half-Heusler YPtBi | r2SCAN+rVV10 | E_f: -1.2 eV atom⁻¹
Hf₃NiPd₂Al₃ in P6̄2m | r2SCAN | average net Bader charge per Hf atom: 1.62 e | average net Bader charge per Ni atom: -3.12 e | average net Bader charge per Pd atom: -2.50 e | average net Bader charge per Al atom: 1.09 e
Ca₂Au₃In in Fmmm | r2SCAN | E_f: -0.7 eV atom⁻¹
ordered CaIn₀.₇₅Al₀.₂₅ in P4/mmm | r2SCAN | 400–700 nm absorption cross section per volume of a sphere in water in the small-particle limit: 22 μm²/μm³ | 700–1350 nm absorption cross section per volume of a sphere in water in the small-particle limit: 6.5 μm²/μm³
RbTl₄I₅ in Immm | r2SCAN+rVV10 | average net Bader charge per Rb atom: 0.81 e | average net Bader charge per Tl atom: 0.59 e | average net Bader charge per I atom: -0.64 e
PbCuP₂O₇ in P2₁/c | r2SCAN | Cu-site μ_spin magnitude (incl. SOC): 0.72 Bohr magnetons
CoPdO4 in P21/c | r2SCAN+U | resistivity × MFP, worst axis: 31.2 ×10⁻¹⁶ Ω m² | spin polarization of the current: -100 %
K₂SnTeO₆ in R3 | r2SCAN | effective mass of electrons: 0.49 m_0
La2Ni3Sb4 in P-4m2 | r2SCAN | 400–700 nm absorption cross section per volume of a sphere in water in the small-particle limit: 17 μm²/μm³ | 700–1350 nm absorption cross section per volume of a sphere in water in the small-particle limit: 6.7 μm²/μm³
MnVF₆ in P1̄ | r2SCAN+U | highest spin moment in any atom-centred sphere: 4.21 Bohr magnetons
Rb₃EuF₆ in R3̄m | r2SCAN | m*_DOS (electrons): 18 m_0 | effective conduction band density of states (300 K): 1.9e+21 per cm³ | CB1–CB2 separation within the CBM spin channel: 3.48 eV | energy of the opposite-spin conduction band minimum above the CBM: 3.55 eV | density of states effective mass of holes: 32 m_0 | effective density of states in the valence band at 300 K: 4.5e+21 per cm³
LiLa₂US₆ in P2₁/c | HSE06 | computed bandgap energy: 2.7 eV